First-principles data

| Compound | Space group | experiment | Functional | Formation energy from the elements [eV/atom] |
|---|---|---|---|---|
| zincblende GaAs | F-43m | formation enthalpy = -17 kcal/mol (298 K) | PET-OMat (a learned potential that was trained on PBE), at its own relaxed structure and not DFT's | -0.33 |
| KTiO(AsO4) | Pna21 | - | PBE0 | -2.25 |